Computed values

BaLaAg5Al5 (No. 47) by r2SCAN → mean Bader basin volume (Ba) 25.1 Å³, mean Bader basin volume (La) 23.2 Å³, mean Bader basin volume (Ag) 23.0 Å³, mean Bader basin volume (Al) 17.3 Å³
BaTiSe2S (No. 123) by HSE06 → calculated least direct gap 0.39 eV, calculated band gap with spin-orbit coupling 0.00 eV
FePSe (P21/c), 57Fe Mössbauer spectrum by r2SCAN → isomer shift against α-iron (Fe) 0.17 mm/s, quadrupole splitting (Fe) -1.02 mm/s, field gradient Vzz (Fe) -6.01 ×10²¹ V/m², field gradient's asymmetry (Fe) 0.32
SrAc2S4 (No. 122) by r2SCAN+rVV10 → hole mass (in the ab plane) 1.1 m_e, hole mass (along c) 1.1 m_e
Ti2Pt2Zn (No. 127) by r2SCAN → plasma frequency 3.83 eV, rms Fermi velocity 4.74 ×10⁵ m/s, resistivity times mean free path 17.0 ×10⁻¹⁶ Ω m², lowest plasma frequency 2.57 eV, highest plasma frequency 5.54 eV, resistivity times mean free path along best axis 8.99 ×10⁻¹⁶ Ω m²
HfCoCuGa (F-43m) by r2SCAN + spin-orbit coupling → magnetic anisotropy constant -0.75 MJ/m³, magnetic anisotropy energy -0.26 meV per magnetic atom
Pd4AgS (No. 15) by r2SCAN → plasma frequency 3.53 eV, rms Fermi velocity 3.98 ×10⁵ m/s, resistivity times mean free path 16.5 ×10⁻¹⁶ Ω m², lowest plasma frequency 3.45 eV, highest plasma frequency 3.62 eV, resistivity times mean free path along best axis 15.8 ×10⁻¹⁶ Ω m²
SrYPuO6 (No. 163) by r2SCAN+U → electrons per atom (filled shells, O 2p) 4.7, band centre from the valence band top (filled shells, O 2p) -1.82 eV